r2SCAN+rVV10 gives one Mn atom on a free-standing 1H-WSe2 sheet with an O impurity on one Se site of the upper surface (adsorption from the upper side, relaxed) a Bader charge of Mn of 0.67 e, a Hirshfeld moment of Mn of 5.13 μB, a net spin moment of 5 μB, a shortest Mn-O distance of 2.07 Å, a shortest Mn-Se distance of 2.83 Å and a shortest Mn-W distance of 3.18 Å.
r2SCAN+rVV10 gives one Mn atom on a free-standing trigonal-prismatic (1H) WS2 monolayer missing one S atom from its upper face (adsorption geometry, approach from the underside) a Bader charge of Mn of 0.79 e, a Hirshfeld moment of Mn of 5.43 μB, a net spin moment of 5 μB and a shortest Mn-S distance of 2.55 Å.
r2SCAN+rVV10 gives one Mn atom on free-standing graphene with a divacancy rebuilt as three pentagons and three heptagons (where it lands) a Bader charge of Mn of 0.67 e, a Hirshfeld moment of Mn of 5.59 μB, a net spin moment of 5.99 μB and a shortest Mn-C distance of 2.33 Å.
r2SCAN+rVV10 predicts that single Mn adatom on a free-standing pristine InSe monolayer (adatom at its binding site) has a Bader charge of Mn of 0.77 e and a shortest Mn-Se distance of 2.68 Å.